First-principles data

Ba₂SrCaF₈ (No. 139) was studied in SCAN, where its density equals 4.51 g/cc.
Within r2SCAN+rVV10, w-BAs (101̄0) is found to have an IP of 4.8 eV.
Li₂TaNbO₆ (No. 146) was studied in DFT (r2SCAN), where its self-trapped hole level depth equals 2.12 eV and its hole self-trapping energy equals 0.75 eV.
Within hybrid DFT (HSE06), ordered BeSe₀.₃₇₅S₀.₆₂₅ (No. 81) is found to have an E_form of -1.1 eV atom⁻¹.
Within r2SCAN+U, ZnMnO₃ (No. 148) is found to have an E_form of -1.8 eV atom⁻¹.
Mg₄NbRh₄Ga (010) (No. 65) was studied in learned potential, on a structure that it relaxed and DFT didn't, where its machine-learning force field (MLFF) adsorption energy ΔE_ads of O at a geometry relaxed only with the MLFF equals -1.40 eV, its MLIP adsorption energy of OH at the MLIP-relaxed geometry, without DFT relaxation equals -1.53 eV and its machine-learning force field (MLFF) ΔE_ads(O) − ΔE_ads(OH) after MLFF relaxation with no DFT refinement equals 0.13 eV.
Within r2SCAN, from the Fermi surface, MoBe₂ (No. 194) is found to have an average plasma frequency of 2.83 eV.
Li18Cd11Sn10S38 (P1) was studied in DFT (r2SCAN), where its computed energy gap equals 2.2 eV.
Mg₂Ti₃O₈ (210) (No. 212) was studied in DFT (r2SCAN), where its surface energy γ equals 1.1 J/m².
Within DFT (r2SCAN), Na2CN2 (C2/m) is found to have a magnetic moment per atom of 0.0 μB/atom.
Al₆F₁₉ (No. 1) was studied in DFT (r2SCAN), where its magnetic moment per atom equals 0.0 μB/atom.
Within DFT (r2SCAN), ScPt₅Ge (No. 123) is found to have a density of 16.09 g/cc, a signed distance to the hull of all other phases (positive above) of -36 meV/atom, a cohesive energy of 6.06 eV atom⁻¹ and a Fermi-level density of states of 0.30 per eV per atom.